Ir2Al3 in P-3m1, neutral Ir interstitial, 45-atom cell | hybrid DFT (HSE06) | near-Fermi-level density of states (DOS, window half-width ≈ 0.4 eV) 0.371 states/eV per atom
CsCuF3 in P4/mbm | r2SCAN+rVV10 | enthalpy of formation -2.39 eV/atom
Ba4Mg3Ag in P4/mmm | MACE-MPA-0 (machine-learned potential) | elastic stiffness constant C44 14.82 GPa | polycrystalline Poisson's ratio ν (Hill average) 0.224 | polycrystalline longitudinal sound velocity 2.950 km s⁻¹ | S-wave velocity of the polycrystalline material 1.759 km s⁻¹ | θ_D from the mean sound velocity 170.3 K
Hf6Zr2Mn in P-62m, substitutional yttrium impurity at the zirconium site (YZr), 1 in 6 | DFT (r2SCAN) | substitution energy E_sub 0.62 eV
MoSi2-type Cr2Al, substitutional molybdenum impurity at the chromium site (MoCr), 25% Mo | hybrid DFT (HSE06) | near-Fermi-level density of states (DOS, window half-width ≈ 0.4 eV) 0.464 states/eV per atom
VSnS4 in P2/c | HSE06+D3(BJ) | largest atomic spin magnetic moment 1.093 μ_B
MoB in C2/c | DFT (r2SCAN) | near-Fermi-level density of states (DOS, window half-width ≈ 0.4 eV) 0.408 states/eV per atom
Li2BaCaP2 in P-3m1, substitutional rubidium impurity at the barium site (RbBa), 1 in 4 | hybrid DFT (HSE06) (remark: doubtful: it includes the strain energy of another functional's geometry) | substitution energy E_sub 2.72 eV